[PBEsol] α-cristobalite SiO₂(101) with a single-silanol density of 4.9 nm⁻², band of the bend of CH bonded to two C and Hf (the 2nd highest in wavenumber of 6 such; one mode per cell) at the reacting site before the step O-Hf(C5H5)(NMe2)(OH)* + H2O → O-Hf(C5H5)(OH)2* + HNMe2 (earlier: HfCp(NMe2)3 binds at O-H and loses NMe2 as HNMe2, then H2O replaces the grafted group's NMe2 with OH, releasing HNMe2), lateral cell size 1.6 nm² (remark: not checked against measurements): per-cell infrared absorption intensity for light polarized normal to the surface = 0.7 km/mol